r2SCAN+D4 predicts that monoclinic GaAl5In2TeSe3S4 (space group Cm) (remark: doubtful: it includes the strain energy of another functional's geometry) has a formation enthalpy of -0.77 eV/atom.
SevenNet-0 (machine-learned potential) predicts that monoclinic PbSnTi4Ta2 (space group C2) has a formation enthalpy of -0.12 eV/atom.
mBEEF gives monoclinic Sn2Cu3Pd4 (space group C2/m) (remark: doubtful: it includes the strain energy of another functional's geometry) a formation enthalpy of -0.39 eV/atom.
MACE-MPA-0 (machine-learned potential) predicts that AgNb3O8 (space group Cm) has a formation enthalpy of -2.37 eV/atom.
DFT-PBEsol gives monoclinic In2Sc3YN6 (space group C2) a formation enthalpy of -1.24 eV/atom.
DFT (r2SCAN) gives orthorhombic NiRu3Zr2Si3 (space group Amm2) a formation enthalpy of -0.73 eV/atom.
DFT (LDA) predicts that tetragonal Ru2VNb (space group P4/mmm) (remark: doubtful: it includes the strain energy of another functional's geometry) has a formation enthalpy of -0.20 eV/atom.
DFT (r2SCAN) predicts that trigonal RhKCsF6 (space group P3m1) has a formation enthalpy of -2.45 eV/atom.